Computed values

Task: estimate the r2SCAN+rVV10 result for Ge3Bi2SeTe5 (space group R3m).
Answer: calculated energy band gap 0.00 eV

Task: estimate the r2SCAN0 result for BaAgSbSe3 (space group P2_1/m).
Answer: calculated energy band gap 2.08 eV

Task: estimate the HSEsol result for Y2Co2Cu (space group Immm) (same cell size and shape as Y2Ir2Cu).
Answer: calculated energy band gap 0.00 eV

Q: What does hybrid DFT (HSE06) give for GaAl6As5Sb2 (space group R3m)?
A: The calculated energy band gap is 0.96 eV.

Task: estimate the hybrid DFT (HSE06) result for ordered In0.5Ga0.5Te (space group R-3m).
Answer: calculated energy band gap 0.00 eV

Q: What does HISS give for In3BN3P (space group P3m1)?
A: The calculated energy band gap is 0.68 eV.

Q: What does hybrid DFT (HSE06) give for AgAl2Se3I (space group Cm)?
A: The calculated energy band gap is 2.40 eV.

Q: What does AM05 give for LaTeF (space group P6_3/mmc) (same cell size and shape as LaSeF)?
A: The calculated energy band gap is 0.56 eV.